Calculated properties

amorphous indium gallium oxide with an atomic In:Ga ratio of 1:2, Ga atom (bonded to 4 O; 3.89 Å from the defect) at interstitial H (charge -1; as a hydroxyl; nearest metals Ga at 2.4 Å, Ga at 2.4 Å, Ga at 2.5 Å, In at 2.6 Å and Ga at 3.1 Å) by DFT-r2SCAN (remark: not checked against measurements; a learned potential made the glass; metals trap two of the electrons, and in HSE06 such forms are almost never as stable as charge +1; includes a lasting rearrangement of the glass; without the cell's charged background, about 0.2 eV higher per unit of positive charge; with the core hole its sign may differ) => Ga 1s binding energy shift in the initial-state approximation, relative to the Ga mean in the pristine film -0.12 eV, Ga 1s binding energy shift in the initial-state approximation, relative to the same atom without the defect -0.31 eV
wurtzite AlN with Mg on 12.5% of the cation sites and Hf on 12.5% of the cation sites, with the dopants filling whole columns along c, stress-free, Al36Mg6Hf6N48 cell, uniform polarization reversal through the layered hexagonal structure by r2SCAN+rVV10 (remark: this method missed its lab check; real films switch at far lower fields) => theoretical intrinsic coercivity from the steepest slope of the polarization-reversal path, forward 21.2 MV/cm, intrinsic coercive field from the maximum slope of the switching path, backward 20.5 MV/cm
Zn ad-cluster of 6 atoms on Al(111), most stable isomer lying flat on the surface by r2SCAN+rVV10 => shortest Zn-Zn internuclear distance in the cluster 2.54 angstrom, d_min to surface Al 2.58 angstrom, μ_spin(cluster), Hirshfeld 0.0 μB, cluster–substrate binding energy excluding the relaxation of the detached cluster (positive = bound) 6.65 eV
amorphous In-Ga-Zn oxide (In:Ga:Zn = 5:1:6), O atom (bonded to 2 In and 2 Zn; 3.29 Å from the defect) at an O vacancy with one H 3.3 Å away (charge -1; as H on metal; the missing O was bonded to 2 In and 2 Zn; the metals nearest to the vacant site are In at 1.6 Å, Zn at 1.8 Å, Zn at 2.0 Å, Zn at 2.3 Å and Zn at 3.6 Å) by HSE06 on r2SCAN geometries (remark: such values missed their lab check; a learned potential made the glass; it may ionize in a larger cell; metals trap two of the electrons, and in HSE06 such forms are almost never as stable as charge +1) => C_Q (e²qQ/h) of ¹⁷O 2.66 MHz
gaseous nPrSH, name: 1-propanethiol by binary-encounter-Bethe (BEB) theory on G0W0 levels//ωB97X-D3(BJ) (remark: this method missed its lab check) => total electron ionization (EI) cross-section maximum 13.2 Å²
initially bare rutile GeO2(110), after adsorbing 2.8 HF per nm², 1.07 nm² cell by rev-vdW-DF2//r2SCAN+rVV10 (remark: sensitive to the slab's thickness) => vacuum level shift relative to the unmodified surface, referenced to the electrostatic potential deep in the slab -0.20 eV
amorphous gallium zinc oxide with an atomic Ga:Zn ratio of 1:1, Zn atom (bonded to 4 O at 1.93 to 2.09 Å), sample 7, generated by quenching, no defect introduced by r2SCAN with semicore states (remark: such values missed their lab check; a learned potential made the glass) => QCC C_Q for Zn-67 -15.4 MHz
cation-codoped polar orthorhombic Hf0.5Zr0.5O2 containing La (12.5% of cation sites) and W (6.25% of cation sites), 0 GPa, one Hf13Zr13La4W2O64 quasirandom supercell, lowest of the unconstrained ferroelectric switching paths found, 32 formula units by r2SCAN+rVV10 (remark: not checked against measurements; the path passes a structure below both polar states) => activation barrier for ferroelectric switching 4.8 meV per formula unit
CH2CCH2 adsorbed on Si-terminated IrSi(011) (b < a < c) precovered with 16.5 Si nm⁻², slab area 1.57 × 10⁻¹⁴ cm² per cell by rev-vdW-DF2 (remark: the surface itself rearranges) => net Bader charge of the adsorbate -1.28 e, work-function difference between the surface with and without the adsorbate -0.28 eV, highest harmonic vibrational frequency of the adsorbate 3091 cm^-1
aqueous [Hf(C5H7O2)2(OH)2(H2O)], pentagonal bipyramidal, singlet, ligand bound by 4 carbonyl O; ligand, in any protonation state: acetylacetonate by B3LYP-D4/C-PCM with no outer waters => highest harmonic frequency 3839 cm^-1
amorphous Ga-Zn oxide (Ga:Zn = 2:1), Zn atom (bonded to 5 O; to 3 O without the defect; 2.59 Å from the defect) at interstitial H (charge +1; as a hydroxyl; nearest metals Zn at 2.4 Å, Ga at 2.4 Å, Ga at 2.6 Å, Zn at 2.6 Å and Ga at 2.8 Å) by LAK on r2SCAN geometries (remark: such values missed their lab check; a learned potential made the glass; includes a lasting rearrangement of the glass) => QCC C_Q for Zn-67 28.3 MHz
AlInP2 [#115], Sb substituting for Al by DFT-HSE06 => zero-phonon line for hole capture in charge state 0 1.27 eV, structural relaxation energy after a defect of charge 0 captures a hole 0.28 eV, average vibrational quantum for hole capture by a center of charge 0 32 meV, classical barrier height Eb for nonradiative h⁺ capture at q = 0 0.89 eV, luminescence peak if a centre of charge 0 captures a hole radiatively 1.00 eV, photoluminescence linewidth at 300 K for recombination of a valence-band hole with the defect in charge state 0 0.30 eV
aluminium nitride, Mn substituting for Al, charge -1, spin 5/2, about C3v symmetry, nucleus: Al with 4 N at 1.89 Å, 4.99 Å from the atom with the most spin by DD-PBE0 on HSE06 geometries => e²qQ/h of ²⁷Al 0.63 MHz, atomic spin population (Voronoi partitioning) 0.003 electrons
gaseous NbF5(PMe3), name: pentafluoro(trimethylphosphine)niobium by ωB97X-D3(BJ) => energy of zero-point vibrations 3.452 eV
dissociation of adsorbed SiH3CH3 into adsorbed CH3 and SiH3 on Si-terminated TaSi2(10-12) with 7.9 preadsorbed Br atoms per nm², slab area 1.53 × 10⁻¹⁴ cm² per cell by optB88-vdW//rev-vdW-DF2 (remark: the same calculation in rev-vdW-DF2 missed its lab check on clean surfaces' barriers; the surface itself rearranges; an adsorbed state may be short-lived; the layer has a lower arrangement that the search missed; the layer rearranges into a higher form than its reference, and a lower one may exist; may include a further rebuilding of the surface) => reaction barrier measured from the adsorbed reactant 4.09 eV, Ea,rev (from separately adsorbed products) 2.31 eV
hydrolytic cleavage of the tantalum–oxygen bond of the Ta2O5 model compound TaO(OH)2-OTaO(OH)2 by H2O in an aqueous medium, no explicit water beyond the model, etchant concentration 1 mol·L⁻¹, hydrolysis mechanism by ωB97M-V/SMD//B3LYP-D4 (remark: this method missed its lab check; the metal has fewer neighbors than in many solids, so may react far more easily than its film; the metal may hold too few waters; ωB97M-V's barriers on metals are below measured ones; forms with a further bridge, which can be much lower, were left out) => ΔG‡(25 °C, largest rise from reactants or any earlier minimum) 47.3 kJ/mol, log10 of the Eyring rate constant per bond (s⁻¹) in pure water at 25 °C 4.5
dissociation of SiH2Cl2* into SiH2Cl* and Cl* on the Si-terminated (112) surface of tetragonal WSi2 precovered with 8.0 Cl atoms/nm², slab area 1.24 × 10⁻¹⁴ cm² per cell by rev-vdW-DF2 (remark: this method missed its lab check on clean surfaces' barriers; the surface itself rearranges; the layer rearranges into a lower form than its reference; the layer has a lower arrangement that the search missed; the barrier may be too high, as the path starts above the reactants' lowest state; counts from the reactant's rearranged layer; the top may be too high, as its layer is in a higher form than the reactant's; may include a further rebuilding of the surface) => reaction barrier measured from the adsorbed reactant 2.24 eV
m-zirconium oxide, Os substituting for Zr, charge 0, spin 1, about C1 symmetry, nucleus: O with 1 Os at 2.04 Å and 2 Zr at 2.11 to 2.18 Å, 2.04 Å from the atom with the most spin by DFT-HSE06 => ¹⁷O HFC principal value Aii (lowest in magnitude) 2.78 MHz, intermediate-magnitude principal value of the ¹⁷O hyperfine tensor 4.66 MHz, largest-magnitude principal value of the ¹⁷O hyperfine tensor -10.5 MHz, core-polarization contribution to the ¹⁷O isotropic hyperfine coupling constant 2.87 MHz
germanium, Mn in an interstitial position, at the measured lattice, charge +2, spin 5/2, about Td symmetry, nucleus: Ge with 4 Ge at 2.44 to 2.45 Å, 4.71 Å from the atom with the most spin, mean of 12 alike by DD-PBE0 on HSE06 geometries (remark: the isotropic part lacks core polarization) => isotropic hyperfine coupling A_iso of the ⁷³Ge nucleus -0.78 MHz, anisotropic ⁷³Ge hyperfine coupling constant b (A∥ = a + 2b) -0.08 MHz
clean Mo(110), band of the C-C stretch of CH bonded to two C and two Mo (mixed with the bend of CH bonded to two C and three Mo; bend of CH bonded to two C and two Mo; one mode per cell) at the reacting site after the step Pt(MeCp)Me3 → Pt(MeCp)Me2* + Me*, computational cell 1.1 nm² in area by DFT-PBEsol (remark: not checked against measurements; other bonds also changed, which the equation doesn't show; the product may have lower forms) => integrated IR absorption intensity per cell, polarised along the surface normal 0.3 km/mol
amorphous InGaZnO4 (cooled at 3 K/ps), O atom (bonded to 2 In and 2 Zn; 2.77 Å from the defect) at interstitial H (charge -1; as H on metal; nearest metals Ga at 1.8 Å, In at 1.9 Å, Ga at 2.6 Å, In at 2.8 Å and Zn at 3.5 Å) by DFT-r2SCAN (remark: such values missed their lab check; a learned potential made the glass; usually not the lowest form at this charge; includes a lasting rearrangement of the glass; the sign means little, as η is near 1) => C_Q (e²qQ/h) of ¹⁷O 3.24 MHz, asymmetry parameter η of the electric field gradient tensor 0.95
hydrolytic Si–Si scission of SiF3-Si(GeH3)3, a cluster model for SiGe, in water, model with 3 extra explicit waters, reacting associatively in pure water by B3LYP-D4/C-PCM (remark: this method missed its lab check) => ΔG at 25 °C from the lower to the upper of the two points defining the ωB97M-V barrier 99.4 kJ/mol
reaction SiI* + H* → HI* + Si* on Mo/Si-terminated tetragonal MoSi2(110) by harmonic transition-state theory on rev-vdW-DF2 (remark: this method missed its lab check on barriers; no saddle was found on the path) => log10(kf/s⁻¹) at 200 °C, per site at unit coverages -3.4, log10(kf/s⁻¹) at 300 °C, per site at unit coverages -0.3, log10(kf/s⁻¹) at 400 °C, per site at unit coverages 1.9, lg(k_rev/s⁻¹) at 300 °C, site-normalised, unit coverages 7.0
an extra He atom in amorphous TiN, in one cell, at the most stable site, with nearby atoms Ti 2.08, N 2.34, N 2.36, Ti 2.40, Ti 2.53 Å away, without zero-point energy by RPBE on rescaled r2SCAN geometries (remark: not checked against measurements; a learned potential made the glass) => Es at the lowest-energy site per atom, relative to gas-phase He 1.32 eV
bare α-Al2O3(1-102), etch step (*F)2(*O)(*OH)2AlF → the surface without it + AlF3(g) (AlF3 leaving; once the site has reacted with 3 HF), 1.22 nm² cell by rev-vdW-DF2//r2SCAN+rVV10 (remark: not checked against measurements; it's only for a move to another site; other bonds change too; the saddle may be that of another motion) => overall energy barrier (largest increase from any state to a subsequent one, including desorption) 3.81 eV
non-crystalline In–Ga–Zn oxide with [In]:[Ga]:[Zn] = 1:4:1, Zn atom (bonded to 5 O; 3.83 Å from the defect) at interstitial H (charge -1; as H on metal; nearest metals Ga at 1.6 Å, Zn at 1.8 Å, Ga at 2.8 Å, Ga at 2.9 Å and In at 3.1 Å) by DFT-r2SCAN (remark: such values missed their lab check; a learned potential made the glass; usually not the lowest form at this charge; includes a lasting rearrangement of the glass) => QCC C_Q for Zn-67 18.7 MHz, asymmetry parameter η of the electric field gradient tensor 0.11
Si–O bond cleavage in SiF3-OSiH3 (a cluster model of SiO2) by F⁻ in aqueous solution, associative pathway, 2 additional explicit waters, etchant concentration 1 mol/L by DLPNO-CCSD(T)/CBS//B3LYP-D4 plus ωB97M-V/SMD solvation (remark: this method missed its lab check) => ΔG‡(25 °C, largest rise from reactants or any earlier minimum) 62.2 kJ/mol, log10 of the per-bond transition state theory rate in s⁻¹ at 25 °C in 1 M etchant 1.9
the aqueous oxidation of the Ge-Si bond of Ge(SiH3)2(OH)-SiH3 (a cluster model of SiGe) by H2O2 with HCl, 3 further explicit waters, etchant at 1 mol/L, its parts already together, multistep oxidation by ωB97M-V/C-PCM//B3LYP-D4 (remark: this method missed its lab check; the change with temperature is unreliable; ωB97M-V's barriers for Ge and SiGe are far above those from measured etch rates) => log10(k_Eyring/s⁻¹) per bond at 80 °C with 1 mol/L pre-associated etchant -0.6
dangling bond on a Ge atom bonded to three Ge, with added OH, near the interface of GeO2 on Ge(001), depth in Ge = 1.5 Å, relative to interface 2 by DFT-r2SCAN (remark: one site in one model; this method missed its lab check) => O-H bond length, charge state 0 0.986 angstrom, O-H stretch harmonic vibrational frequency in the 0 charge state 3247 cm^-1, anharmonic ν̃(O–H) stretch, charge state 0 2900 cm^-1, harmonic O–D stretching frequency, charge state 0 2364 cm^-1, O-D stretch frequency including anharmonicity, defect charge 0 2183 cm^-1
purple gold [#225] by PBEsol on rescaled r2SCAN geometries (remark: not checked against measurements) => bulk ballistic G/A along [110] (T = 300 K) 0.717 ×10¹⁵ S/m²
isolated B adatom on Os(0001) by transition-state theory on r2SCAN+rVV10 (remark: this method missed its lab check on barriers) => rate constant k_hop(25 °C) per path, easiest direction 220 s⁻¹, rate constant k_hop(100 °C) per path, easiest direction 31000 s⁻¹, rate constant k_hop(250 °C) per path, easiest direction 8.5e+06 s⁻¹, rate constant k_hop(400 °C) per path, easiest direction 1.9e+08 s⁻¹
Ta4N5 [#87], H interstitial migration, over-barrier hopping only, along the fastest axis, only slightly anisotropic by r2SCAN+rVV10 + harmonic transition-state theory on rescaled r2SCAN geometries and vibrations (remark: not checked against measurements) => base-10 logarithm of the diffusivity D (m²/s) at 100 °C -32.5, base-10 logarithm of the diffusivity D (m²/s) at 400 °C -20.6, base-10 logarithm of the diffusivity D (m²/s) at 800 °C -15.0, diffusion Ea (local Arrhenius slope, 400 °C) 2.00 eV, log10 of the diffusion pre-exponential factor D0 (m²/s) at 400 °C -5.6